{"formula": "Al2NP", "sg": "P-4m2", "case": "(100) surface, 16.0 Å film", "xc": "PBE", "surface energy [J/m²]": 0.8}
{"formula": "ZrTiO4", "sg": "C2/m", "case": "(100) surface, 5.2 Å film", "xc": "SevenNet-l3i5 (machine-learned potential)", "surface energy [J/m²]": 0.7}
{"formula": "4H-metallic silver", "sg": "P63/mmc", "case": "(10-10) face, 5.1 Å thin film", "xc": "PBEsol", "remark": "doubtful: it includes the strain energy of another functional's geometry", "surface energy [J/m²]": 1.0, "expt.": "Ag (Fm-3m): mean surface energy = 1.14 J/m²"}
{"formula": "La3ScGe3", "sg": "P-6m2", "case": "(11-20) face, 9.4 Å thin film", "xc": "PET-OMAD-S (machine-learned potential)", "surface energy [J/m²]": 0.9}